crystal & symmetry & theory & result \\
\hline
monoclinic BaNi$_{2}$Bi$_{2}$ & C2/m & r²SCAN & electrons per atom (filled shells, Bi 6p) 3.9; band centre from the Fermi level (filled shells, Bi 6p) -3.09 eV \\
rhombohedral AgSb$_{3}$ & R$\bar{3}$m & r2SCAN+rVV10 & electrons per atom (filled shells, Ag 4d) 9.8; band centre from the Fermi level (filled shells, Ag 4d) -5.12 eV; electrons per atom (filled shells, Sb 5s) 1.8; band centre from the Fermi level (filled shells, Sb 5s) -9.19 eV; electrons per atom (filled shells, Sb 5p) 3.3; band centre from the Fermi level (filled shells, Sb 5p) -3.12 eV \\
rhombohedral Mg$_{2}$MnTi$_{3}$S$_{8}$ & R$\bar{3}$m & r²SCAN & electrons per atom (filled shells, Mn 3d) 5.3; band centre from the Fermi level (filled shells, Mn 3d) -3.38 eV; electrons per atom (filled shells, Ti 3d) 2.6; band centre from the Fermi level (filled shells, Ti 3d) -3.17 eV; electrons per atom (filled shells, S 3p) 5.0; band centre from the Fermi level (filled shells, S 3p) -3.76 eV \\
LiMnP2S6 & C2 & r2SCAN+rVV10 & electrons per atom (filled shells, Mn 3d) 5.3; band centre from the valence band top (filled shells, Mn 3d) -3.35 eV; electrons per atom (filled shells, P 3p) 2.9; electrons per atom (filled shells, S 3p) 4.6; band centre from the valence band top (filled shells, S 3p) -3.09 eV \\